According to BLYP, a neutral fluorine vacancy defect (VF) (3-fold site) in Ba2CuF6 in Cmce (36-atom supercell) has a net μ_spin per cell of 3 Bohr magnetons and a largest atomic spin magnetic moment of 0.591 Bohr magnetons.
According to r2SCAN, the (010) surface of LiMnF4 in P21/c (9.3 Å film) has an electron affinity of 5.82 eV.
At the r2SCAN level, a (101) slab of Ca4AlSn3 in I4/mcm (13.3 Å thick layer) shows a near-Fermi-level density of states (DOS, window half-width ≈ 0.2 eV) of 0.271 states/eV per atom.
According to HISS+SOC, a (110) slab of chalcopyrite Ga0.5Al0.5As in I-42d (14.0 Å thick layer) has an ionization potential (IP) of 5.80 eV.
At the r²SCAN+SOC level, a neutral indium vacancy defect (VIn) in Ag5InSn in P4/mmm (28 atoms per supercell, pure elements as reference) (remark: doubtful: it includes the strain energy of another functional's geometry) shows an E_form of 1.11 eV.
At the PET-OMat-S (machine-learned potential) level, CdHg2Zn2S5 in R3m shows a mean atomic volume of 24.0 Å^3/atom.
At the PBEsol level, a (110) slab of Co2NiAg in P4mm (5.5 Å thick layer) shows an average nearest-neighbor distance of 2.406 Å, a separation of the film's two opposite outermost atomic planes of 4.096 Å and a minimum interatomic distance of 2.289 Å.
According to PBEsol, CdBiS2Cl in C2/m has a softest optical mode frequency at q = 0 (negative if unstable) of 36.69 cm^-1.